transition state of the gas-phase ligand exchange TiF4 + SiH3N(CH3)2 → Ti(N(CH3)2)F3 + SiH3F, on the singlet surface
functional: ωB97X-D3(BJ)
magnitude of the imaginary frequency: 107 cm-1
total Hirshfeld charge on the first reactant's atoms: -0.14 e

transition state of the gas-phase oxidative addition Ir(EtCp) + NH3 → IrH(EtCp)(NH2), triplet channel
functional: ωB97X-D3(BJ)
magnitude of the imaginary frequency: 1319 cm-1
total Hirshfeld charge on the first reactant's atoms: -0.06 e
net spin population on the first reactant's atoms: 1.62

transition state of the gas-phase oxidative addition Mo(CH2CHCH2)Cp(CO) + CH3CH2I → Mo(CH2CHCH2)(C2H5)CpI(CO), on the singlet surface
functional: ωB97X-D3(BJ)
magnitude of the imaginary frequency: 485 cm-1
total Hirshfeld charge on the first reactant's atoms: -0.05 e

transition structure for Ru(C2H5)I(CO)4 formation from Ru(CO)4 and CH3CH2I by gas-phase oxidative addition, on the singlet surface
functional: ωB97X-D3(BJ)
magnitude of the imaginary frequency: 531 cm-1
total Hirshfeld charge on the first reactant's atoms: -0.02 e

TS of the protolysis TaF5(g) + (CH3)3CNH2(g) → Ta((CH3)3CNH)F4(g) + HF(g), on the singlet surface
functional: ωB97X-D3(BJ)
magnitude of the imaginary frequency: 164 cm-1
total Hirshfeld charge on the first reactant's atoms: -0.16 e

TS(GaF3 + SiH2Cl2 → Ga(SiHCl2)F2 + HF, gas-phase silylation), on the singlet surface
functional: ωB97X-D3(BJ)
magnitude of the imaginary frequency: 1242 cm-1
Ga-H distance (additional bond between the two reactants): 1.80 Å
Ga-H Mayer bond order (additional bond between the two reactants): 0.17
total Hirshfeld charge on the first reactant's atoms: -0.13 e

transition state of the gas-phase reaction Ti(N(CH3)2)4 + cyclo[CH2SiH2CH2SiH2] → Ti(CH2SiH2CH2SiH2N(CH3)2)(N(CH3)2)3, singlet path; second reactant: a molecular model of a carbosilane ring of two Si; surface modeled: a low-k organosilicate
functional: ωB97X-D3(BJ)
remark: another of the model's groups binds in the highest saddle, which may lie too low
magnitude of the imaginary frequency: 155 cm-1
Ti-Si distance (additional bond between the two reactants): 2.75 Å
Ti-Si Mayer bond order (additional bond between the two reactants): 0.25
Ti-H distance (additional bond between the two reactants): 2.29 Å
Ti-H Mayer bond order (additional bond between the two reactants): 0.15
total Hirshfeld charge on the first reactant's atoms: 0.13 e

first-order saddle point on the gas-phase protolysis pathway from SiH4 + HCl to SiH3Cl + H2, on the singlet surface
functional: ωB97X-D3(BJ)
magnitude of the imaginary frequency: 947 cm-1
Si-H distance (additional bond between the two reactants): 1.81 Å
Si-H Mayer bond order (additional bond between the two reactants): 0.22
total Hirshfeld charge on the first reactant's atoms: 0.20 e

the transition state of the gas-phase reaction Si(CH3)2(N(CH3)2)2 + cyclo[NHSiH2NHSiH2] → Si(CH3)2(N(CH3)2)(NHSiH2NHSiH2N(CH3)2), singlet path; second reactant: a molecular model of a silazane ring of two Si; surface modeled: silicon nitride
functional: ωB97X-D3(BJ)
magnitude of the imaginary frequency: 160 cm-1
total Hirshfeld charge on the first reactant's atoms: 0.10 e

TS(MoF6 + Si2H6 → Mo(SiH3)F5 + SiH3F, gas-phase silylation), on the singlet surface
functional: ωB97X-D3(BJ)
magnitude of the imaginary frequency: 250 cm-1
Mo-Si distance (additional bond between the two reactants): 3.03 Å
Mo-Si Mayer bond order (additional bond between the two reactants): 0.35
total Hirshfeld charge on the first reactant's atoms: -0.09 e

transition state of the gas-phase protolysis Rh(acac)3 + HI → Rh(acac)2I + Hacac, singlet path; Hacac: acetylacetone (enol), acac: acetylacetonate
functional: ωB97X-D3(BJ)
magnitude of the imaginary frequency: 106 cm-1
total Hirshfeld charge on the first reactant's atoms: 0.37 e

transition state of the gas-phase reaction Si(CH3)2(N(CH3)2)2 + cyclo[OSiH2OSiH2] → Si(CH3)2(N(CH3)2)(OSiH2OSiH2N(CH3)2), singlet path; second reactant: a molecular model of a siloxane ring of two Si; surface modeled: silica
functional: ωB97X-D3(BJ)
magnitude of the imaginary frequency: 109 cm-1
total Hirshfeld charge on the first reactant's atoms: 0.20 e

transition state of the gas-phase ligand exchange Cu(Me-amd) + Al(CH3)3 → Cu(CH3) + Al(Me-amd)(CH3)2, singlet path, step 2 of 2; Me-amd: N,N'-dimethylacetamidinate
functional: ωB97X-D3(BJ)
magnitude of the imaginary frequency: 86 cm-1
Cu-Al distance (additional bond between the two reactants): 2.54 Å
Cu-Al Mayer bond order (additional bond between the two reactants): 0.22
total Hirshfeld charge on the first reactant's atoms: 0.32 e

gas-phase TS connecting the reactants HfI4 and cyclo[OSiH2OSiH2OSiH2OSiH2] with the product Hf(OSiH2OSiH2OSiH2OSiH2I)I3, singlet path; second reactant: a molecular model of a siloxane ring of four Si; surface modeled: silica
functional: ωB97X-D3(BJ)
remark: another of the model's groups binds in the highest saddle, which may lie too low
magnitude of the imaginary frequency: 118 cm-1
Hf-O distance (additional bond between the two reactants): 2.31 Å
Hf-O Mayer bond order (additional bond between the two reactants): 0.31
total Hirshfeld charge on the first reactant's atoms: 0.06 e

gas-phase TS connecting the reactants Si(OCH3)3(CH2CH2CH3) and cyclo[OSiH2OSiH2] with the product Si(OCH3)2(CH2CH2CH3)(OSiH2OSiH2OCH3), singlet path; second reactant: a molecular model of a siloxane ring of two Si; surface modeled: silica
functional: ωB97X-D3(BJ)
magnitude of the imaginary frequency: 65 cm-1
total Hirshfeld charge on the first reactant's atoms: 0.09 e

transition state of the gas-phase reaction Si(CH3)2(N(CH3)2)2 + Si(OH)(NH2)3 → Si(CH3)2(N(CH3)2)(OSi(NH2)3) + HN(CH3)2, singlet path; second reactant: a molecular model of a silanol on nitride; surface modeled: silicon nitride
functional: ωB97X-D3(BJ)
magnitude of the imaginary frequency: 144 cm-1
total Hirshfeld charge on the first reactant's atoms: 0.31 e